Crystal; Space group; Theory; Result; expt.
Cu₂Al intermetallic; I4/mmm; r2SCAN meta-GGA; "ρ 6.96 g/cc; formation energy with respect to competing phases 10 meV/atom; cohesive energy 4.02 eV atom⁻¹; N(EF) 0.22 per eV per atom"; -
CaPtSi₃ (calcium platinum silicide); I4mm; r2SCAN meta-GGA; "ρ 6.04 g/cc; formation energy with respect to competing phases 13 meV/atom; cohesive energy 5.03 eV atom⁻¹; N(EF) 0.28 per eV per atom"; -
BaGa₂SiTe₆; C2/c; r2SCAN+rVV10; "ρ 5.09 g/cc; formation energy with respect to competing phases 45 meV/atom; cohesive energy 3.44 eV atom⁻¹"; -
YAgGe (yttrium silver germanide); P6̄2m; DFT (PBE); "ρ 7.12 g/cc; formation energy with respect to competing phases -77 meV/atom; cohesive energy 4.16 eV atom⁻¹; N(EF) 0.13 per eV per atom"; -
ZrNbC₂ (zirconium niobium carbide); R3̄m; r2SCAN meta-GGA; "ρ 7.16 g/cc; formation energy with respect to competing phases -4 meV/atom; cohesive energy 7.68 eV atom⁻¹; N(EF) 0.31 per eV per atom"; -
AuPb2; P63mc; r2SCAN+rVV10; "ρ 12.61 g/cc; formation energy with respect to competing phases 65 meV/atom; cohesive energy 3.35 eV atom⁻¹; N(EF) 0.45 per eV per atom"; -
RbPd2As2; I4/mmm; r2SCAN meta-GGA; "ρ 6.15 g/cc; cohesive energy 3.42 eV atom⁻¹; N(EF) 0.481 per eV per atom"; -
CsBa₂PtAg₄ intermetallic; R3̄m; r2SCAN meta-GGA; "ρ 6.62 g/cc; formation energy with respect to competing phases 71 meV/atom; cohesive energy 3.01 eV atom⁻¹; N(EF) 0.33 per eV per atom"; -
NbCu₄Al₈ intermetallic; I4/mmm; r2SCAN meta-GGA; "ρ 5.09 g/cc; formation energy with respect to competing phases 120 meV/atom; cohesive energy 4.09 eV atom⁻¹; N(EF) 0.36 per eV per atom"; -
LiVO₂(OH)₂; P2₁; r2SCAN meta-GGA; "ρ 1.93 g/cc; formation energy with respect to competing phases 52 meV/atom; cohesive energy 4.71 eV atom⁻¹"; -
Sr₂PtI₂ (strontium platinum iodide); P3̄m1; rev-vdW-DF2; ρ 5.54 g/cc; -
La₃Lu intermetallic; Pm3̄m; DFT (PBE); "ρ 7.02 g/cc; cohesive energy 4.21 eV atom⁻¹; N(EF) 1.26 per eV per atom"; -
HgZn₂F₆ (mercury zinc fluoride); Pnma; r2SCAN+rVV10; "ρ 6.65 g/cc; formation energy with respect to competing phases 12 meV/atom; cohesive energy 3.30 eV atom⁻¹"; -
zirconium chloronitride (ZrNCl); P4/nmm; r2SCAN+D4; "ρ 3.34 g/cc; formation energy with respect to competing phases 172 meV/atom"; -
cubic double perovskite Ba₂BiTaO₆; -; r2SCAN meta-GGA; "ρ 7.92 g/cc; cohesive energy 5.87 eV atom⁻¹"; -
BaInGeH; P3m1; r2SCAN+rVV10; "ρ 5.60 g/cc; formation energy with respect to competing phases 48 meV/atom; cohesive energy 3.36 eV atom⁻¹; N(EF) 0.03 per eV per atom"; -
Ga₂AlI₅ (gallium aluminum iodide); P2₁/c; r2SCAN meta-GGA; "ρ 3.81 g/cc; formation energy with respect to competing phases 61 meV/atom; cohesive energy 2.47 eV atom⁻¹"; -
AgInZrS4; Imma; DFT (PBEsol); ρ 4.77 g/cc; -
LaNiAl2; Cmcm; r2SCAN meta-GGA; "ρ 5.26 g/cc; formation energy with respect to competing phases -4 meV/atom; cohesive energy 4.55 eV atom⁻¹; N(EF) 0.51 per eV per atom"; -
Co₃AlO₆ (cobalt aluminum oxide); R3; r2SCAN meta-GGA; "ρ 5.88 g/cc; formation energy with respect to competing phases 21 meV/atom; cohesive energy 5.28 eV atom⁻¹"; -
AcAlSi; C2/m; r2SCAN meta-GGA; "ρ 6.22 g/cc; formation energy with respect to competing phases 23 meV/atom; cohesive energy 4.56 eV atom⁻¹; N(EF) 0.30 per eV per atom"; -
zinc-blende gallium(III) phosphide; F4̄3m; r2SCAN meta-GGA; "ρ 4.13 g/cc; formation energy with respect to competing phases -459 meV/atom; cohesive energy 3.64 eV atom⁻¹"; density 4.13 g/cm³ (theoretical density), cohesive energy 3.56 eV per atom
Li₂AuSn intermetallic; F4̄3m; r2SCAN meta-GGA; "ρ 8.05 g/cc; formation energy with respect to competing phases -64 meV/atom; cohesive energy 3.01 eV atom⁻¹; N(EF) 0.24 per eV per atom"; -
ErCu₂Si₂ (erbium copper silicide); I4/mmm; r2SCAN meta-GGA; "ρ 7.61 g/cc; formation energy with respect to competing phases -103 meV/atom; N(EF) 0.21 per eV per atom"; -
Co2GaGe2; P-3m1; DFT (PBE); "ρ 7.91 g/cc; formation energy with respect to competing phases 14 meV/atom; cohesive energy 4.22 eV atom⁻¹; N(EF) 0.32 per eV per atom"; -
SnGe2S6; Ccce; vdW-DF3-opt2; "ρ 3.62 g/cc; formation energy with respect to competing phases 44 meV/atom"; -
ErTmIr₂ intermetallic; Fm3̄m; r2SCAN meta-GGA; "ρ 15.72 g/cc; N(EF) 0.228 per eV per atom"; -
Er₂CdS₄ (erbium cadmium sulfide); Fd3̄m; r2SCAN meta-GGA; "ρ 5.51 g/cc; formation energy with respect to competing phases -13 meV/atom"; density 5.47 g/cm³ (spinel, X-ray density)
Cs3YAs2; Ibam; r2SCAN+rVV10; "ρ 4.18 g/cc; formation energy with respect to competing phases 21 meV/atom; cohesive energy 3.03 eV atom⁻¹"; -
BaLa₂BeO₅ (barium lanthanum beryllium oxide); I4/mcm; r2SCAN meta-GGA; "ρ 6.63 g/cc; formation energy with respect to competing phases 45 meV/atom; cohesive energy 6.43 eV atom⁻¹"; -
TlPb₂F₇ (thallium lead fluoride); C2/m; r2SCAN+rVV10; "ρ 8.03 g/cc; formation energy with respect to competing phases 23 meV/atom; cohesive energy 3.83 eV atom⁻¹"; -
Re₂Pd₂Ag intermetallic; I4/mmm; r2SCAN meta-GGA; "ρ 15.12 g/cc; formation energy with respect to competing phases 103 meV/atom; cohesive energy 5.19 eV atom⁻¹; N(EF) 0.65 per eV per atom"; -